At the r2SCAN+rVV10 level, a bilayer of α-In2Se3-type In2Te3 (fourfold side down) midway between AbBcA BaAcB and AbBcA CbBaC stacking (site order: bottom to top, uppercase = anion) (remark: not checked against measurements; rough, as the gap is nearly or fully closed; a layer's own planes slip at some shifts, so it may keep its form only by symmetry) shows a stacking energy relative to AbBcA BaAcB of 24.26 meV per unit cell, a van der Waals gap (distance between facing atomic planes) of 3.478 Å and a change in electrostatic potential from the bottom vacuum to the top vacuum of -1851.1 mV.